Calculated properties

DFT (r2SCAN) gives an interstitial Al solute atom in hydrogen-containing amorphous silicon nitride (SiN:H, 20% H) (averaged over the lowest-energy site in each cell) (remark: not checked against measurements; the glass is a bond-switching model; an electronic state is unsure; charge or spin leaves the guest in some cells; the guest binds to a flaw of the glass in some cells) a transition level above valence band (+1/0) of 3.03 eV.

DFT (r2SCAN) gives a Ti atom occupying a Mg lattice site in rock salt MgO (lowest formation energy configuration for each q) (remark: not checked against measurements) a transition level above valence band (+1/0) of 4.23 eV, a pressure coefficient of the transition level's height above the valence band (+1/0) of 9 meV/GPa and a pressure coefficient of the transition level's depth below the conduction band (+1/0) of 52 meV/GPa.

dielectric-dependent range-separated hybrid r²SCAN predicts that an adatom of Hf on free-standing monolayer 2H-MoTe2 (remark: such values missed their lab check) has a transition level above valence band (+2/+1) of -0.08 eV, a transition level below conduction band (+2/+1) of 1.98 eV and a transition level relative to the vacuum level (+2/+1) of -5.48 eV.

HISS predicts that a Ru atom occupying a Zr lattice site in monoclinic ZrO2 (spin state with total moment 2 μB for defect charge 0 and 1 μB for defect charge -1) (remark: this method missed its lab check) has a transition level above valence band (0/-1) of 3.14 eV and a transition level below conduction band (0/-1) of 2.99 eV.

DD-RSH-CAM gives a Ba atom occupying a Ge lattice site in zinc blende GeSi in F-43m (remark: a charge may not be stable; not converged with the cell's size) a transition level above valence band (-1/-2) of 0.77 eV and a transition level below conduction band (-1/-2) of 0.23 eV.

r²SCAN+rVV10 with spin–orbit coupling predicts that intralayer interstitial H in free-standing monolayer MoS2 (2H phase) (remark: depends on the cell's size; the same atoms are lower as another defect; such values missed their lab check) has a transition level above valence band (0/-1) of 1.97 eV, a transition level below conduction band (0/-1) of -0.24 eV and a transition level relative to the vacuum level (0/-1) of -4.15 eV.

DD-RSH-CAM predicts that an I atom occupying a Te lattice site in α-As2Te3 (4i lattice site, nearest-neighbour shell of 3 As atoms, mean separation 2.82 Å) (remark: a lower state may be missing; spin-orbit coupling matters here, and is left out; this method missed its lab check) has a transition level above valence band (+1/-1) of 0.30 eV and a transition level below conduction band (+1/-1) of 0.30 eV.

hybrid DFT (HSE06) predicts that Zn on Si's site in Si2N2O in Cmc21 (in its lowest form at each charge) (remark: not checked against measurements) has a transition level above valence band (0/-1) of 1.20 eV, a pressure coefficient of the transition level's height above the valence band (0/-1) of 15 meV/GPa and a pressure coefficient of the transition level's depth below the conduction band (0/-1) of 42 meV/GPa.